First-principles data

one-shot HSE06 on r2SCAN+rVV10 orbitals and geometries gives an M-phase (P21/c) ZrO2 (111) film with 6 layers of metal ions and vacuum on both sides (clean, 1 Ge-for-Zr substitution per surface cell of 49 Å², dopants in the outermost cation layer) (remark: the same calculation in r2SCAN+rVV10 missed its lab check; includes a lasting rearrangement of the host) an energy change on moving Ge from the film's middle to the site, negative if favorable of -0.932 eV per Ge.